Calculated properties

[r²SCAN+D3(BJ)] tin platinum sulfide (Sn2PtS6) (C2/m, No. 12): mean spacing of neighbouring layers = 5.727 angstrom
[r²SCAN+D3(BJ)] niobium tungsten sulfide (NbW3S8) (Pm, No. 6): mean spacing of neighbouring layers = 6.065 angstrom
[HSE06+D3] SbSeCl (C2/m): mean spacing of neighbouring layers = 6.287 angstrom
[rVV10] TiV2Se6 (C2/m): mean spacing of neighbouring layers = 6.328 angstrom
[r²SCAN+D3(BJ)] Sn2NbS4Se2 (C2/m, No. 12): mean spacing of neighbouring layers = 5.959 angstrom
[HSE06+D3] Pt2HfS2Se4 (C2/m, No. 12): mean spacing of neighbouring layers = 5.944 angstrom
[r²SCAN+D3(BJ)] SnZrS2Te2 (Pm, No. 6): mean spacing of neighbouring layers = 6.486 angstrom
[HSE06+D3] Sc2BiSbTe6 (Pm): mean spacing of neighbouring layers = 10.20 angstrom